DFT results

With DFT-HSE06, we obtain for near-interface P_In in the pseudomorphic In0.5Ga0.5As/InP(001) heterostructure (d_int = 1.0 Å in InP (interface #1), 1NN shell: 2 As, 2 P) (remark: one site in one model; this method missed its lab check) a transition level above valence band of In0.5Ga0.5As (+2/+1) of 0.42 eV, a transition level below conduction band of In0.5Ga0.5As (+2/+1) of 0.09 eV, a transition level above valence band of InP (+2/+1) of 0.88 eV and a transition level below conduction band of InP (+2/+1) of 0.44 eV.
With DFT-r2SCAN, we obtain for a Ga atom (bonded to 4 O; 3.80 Å from the defect) at an O vacancy holding two H (charge +2; as one H on metal and a hydroxyl; the missing O was bonded to 4 Zn; nearest metals Zn at 1.9 Å, Zn at 1.9 Å, Zn at 2.0 Å, Zn at 2.0 Å and Ga at 3.6 Å) in In-Ga-Zn oxide (amorphous, 5:1:6 metal atomic ratio) (remark: not checked against measurements; a learned potential made the glass; without the cell's charged background, about 0.2 eV higher per unit of positive charge; with the core hole its sign may differ) an initial-state Ga 1s binding-energy shift (relative to its element's mean in the defect-free film) of 0.49 eV and an initial-state Ga 1s binding-energy shift (relative to the same atom without the defect) of 0.10 eV.
With HSE06 ΔSCF, we obtain for a Si atom (bonded to 4 O at 1.58 to 1.70 Å; 2.3 Å from the defect's centre; 0.9 Å into the amorphous SiO2 from the interface) at interstitial H (charge +1; 1.7 Å into the amorphous SiO2 from the interface) in a stack of a-Hf0.5Zr0.5O2/a-SiO2 stack (remark: atoms' shifts narrowly missed their lab check; one small model of the interface; the frozen core made Si's shifts 12% too large in test molecules) a core-level Si 2p binding-energy shift (relative to the mean line inside the amorphous SiO2 without the defect) of -0.03 eV.
With r2SCAN on r2SCAN+rVV10 geometries, we obtain for an O atom (in C9H17N2O3Zr; bonded to 2 O) of the adsorbed product of the step O-Zr(C5H5)(NMe2)2* + O3 → O-Zr(C5H5)(NMe2)(NMeCH2-OOOH)* (earlier: ZrCp(NMe2)3 binds at O-H and loses NMe2 as HNMe2) on surface-hydroxylated m-ZrO2(-111) (4.5 OH_br/nm²) (adsorbed at a surface density of 0.75 × 10¹⁴ per cm²) (remark: the product may have lower forms) a Bader charge of O (ground state) of -0.05 e.